Simulation summary

Crystal, Symmetry, Case, Method, Remark, Result
gaseous Ti(OEt)2, -, name: diethoxotitanium, CCSD(T)//ωB97X-D3(BJ), not checked against measurements, vertical ionization energy 6.49 eV; adiabatic ionization energy 6.24 eV; vertical electron affinity 0.53 eV; adiabatic electron affinity 0.59 eV; anion vertical detachment energy 0.61 eV
"initially bare amorphous HfO2, then modified (O replaced by 2 Cl: 7.5 per nm²)", -, "recoil ejection of HfCl4 from the surface, kick along the outward normal to the group HfCl4 as a whole with ligands that it shared with its neighbours, which has 2 Hf-Cl and 1 Cl-Hf bonds to the surface and whose Hf lies 1.39 Å below the highest atom, 1.19 nm² cell at 0 K, one trajectory after a recoil of 5.693 eV", r2SCAN molecular dynamics, a learned potential made the glass, rise of the HfCl4 (at 251.04 fs) 3.52 Å; rise of the HfCl4 (at 299.03 fs) 4.00 Å; rise of the HfCl4 (at 353.03 fs) 4.51 Å; rise of the HfCl4 (at 410.03 fs) 5.01 Å; rise of the HfCl4 (at 470.03 fs) 5.50 Å; rise of the HfCl4 (at 536.03 fs) 6.00 Å
the gas-phase dissociative ionization e⁻ + Me2NNH2 → NMe2⁺ (rearranged) + NH2 + 2 e⁻, -, "parent molecule: 1,1-dimethylhydrazine", CCSD(T)//ωB97X-D3(BJ), -, thermochemical threshold energy at 0 K 8.31 eV
Si3N4 on the polar faces of Al0.25Ga0.75N, -, N atom (bonded to 4 Si at 1.73 to 1.93 Å; 5.0 Å from the defect's centre; 5.5 Å into the amorphous Si3N4 from the interface at the metal face (0001) of Al0.25Ga0.75N) at an N vacancy (charge +3; 3.7 Å into the amorphous Si3N4 from the interface at the N face (000-1) of Al0.25Ga0.75N) in a stack, HSE06 ΔSCF, atoms' shifts narrowly missed their lab check; one small model of the interface; includes a wider rearrangement of the stack; atoms move off their sites; a bond of the stack has broken, core-level N 1s binding-energy shift (relative to the same atom without the defect) 2.57 eV
a regular Ge-Ge bond with added H and F near the interface of GeO2 on Ge(001), -, 1.1 Å into the Ge from interface 1, r²SCAN, one site in one model; not checked against measurements, passivation reaction energy (negative if exothermic) exchanging atoms with H2 molecules and F2 molecules (Fermi level at mid-gap of Ge) -2.97 eV; passivation reaction energy (negative if exothermic) from HF (Fermi level at mid-gap of Ge) -0.15 eV
interstitial H near the interface of SiO2 on relaxed Si0.25Ge0.75(001), -, "1.5 Å from interface 2 in a-SiO2, bonded to 1 O for q = +1 and to 1 Si for q = -1", TASK, "one site in one model; one charge is only metastable; the H stays a proton, with its electrons on the stack's own atoms; its depth differs with its charge; the same calculation in HSE06 missed its lab check", transition level above valence band of Si0.25Ge0.75 (0/-1) -0.20 eV
rhombohedral Bi2Se3, R-3m, "point defect N_{Se}, at the 6c position, 3 × Bi at ⟨d⟩ = 2.85 Å, Δμ = 0 for every species exchanged, relative to its elemental phase", HSE06, not checked against measurements, formation energy with Fermi level in mid gap 3.11 eV; most stable charge with Fermi level in mid gap -1 e; formation energy with Fermi level at valence band top (charge -1) 3.53 eV
amorphous ternary oxide containing indium and gallium in a mole ratio of 1 to 1, -, "O atom (bonded to 3 Ga at 1.85 to 2.04 Å), sample 7, generated by quenching, no defect introduced", r²SCAN, such values missed their lab check; a learned potential made the glass, quadrupole coupling C_Q of ¹⁷O 4.64 MHz; field-gradient asymmetry η 0.62
Y-substituted m-phase Hf0.75Zr0.25O2 (P21/c) with an Y cation fraction of 12.5% and a compensating O-vacancy fraction of 3.12%, -, "fully relaxed, single Hf21Zr7Y4O62 SQS", r2SCAN+rVV10, -, effective coordination number of Y 6.6; mean bond length of Y 2.274 Å; effective coordination number of Hf 6.6; mean bond length of Hf 2.123 Å; effective coordination number of Zr 6.4; mean bond length of Zr 2.128 Å
"tetragonal (P42/nmc) phase of Hf0.25Zr0.75O2 doped with Ga on 6.25% of cation sites, with 1.56% of the O sites vacant for charge compensation", -, "fully relaxed, single Zr23Hf7Ga2O63 SQS", HSE06, not checked against measurements, calculated band gap (counting any defect levels) 5.58 eV
S3SeZn4, P-43m, "point defect Br_{S}, ordered alloy", r2SCAN with HSE06 band edges + a hydrogenic model with r2SCAN's band mass, the host's gap may be too narrow; this method missed its lab check, transition level above valence band (+1/0) 3.00 eV; transition level below conduction band (+1/0) 0.03 eV
HfZrO4, Pc, "F on O's site next to N on O's site, polar orthorhombic phase, Hf and Zr in alternate (001) planes, charge -1, spin 1/2, on the O site with 1 Hf and 2 Zr at a mean 2.11 Å and the O site with 2 Hf and 2 Zr at a mean 2.19 Å, about C1 symmetry, nucleus: Zr with 6 O at 2.11 to 2.41 Å and 1 F at 2.17 Å, with the most spin", PBEsol on HSE06 geometries, -, net spin on the atom (in its Voronoi cell) 0.335 electrons